DFT results

1. MgTiZnIn intermetallic [Pmmm]: r2SCAN volume 18 Å³/atom
2. Mg5ZnIn4 [P4/mmm]: r2SCAN unscreened plasma energy of the conduction electrons 8.92 eV, minimum Drude plasma frequency over polarization directions 7.97 eV, lowest plasmon energy 11.57 eV, −Re(ε)/Im(ε) at a wavelength of 633 nm 1.1, opaque-surface solar absorptance α_sol 16 %, T_lum (film thickness 10 nm) 14 %
3. NaBa2Cu3S5 [C2/m]: r2SCAN shear elastic modulus 24.8 GPa, elastic modulus (E) 64.4 GPa, ν 0.30, mass density 4.59 g/cm³, bulk modulus (K) 53.1 GPa, universal anisotropy 0.53
4. Mg30ZnNiO32 (magnesium zinc nickel oxide) [P4/mmm]: r²SCAN+U shortest Mg–O bond length 2.08 Å, shortest Ni–O bond length 2.11 Å, shortest Zn–O bond length 2.13 Å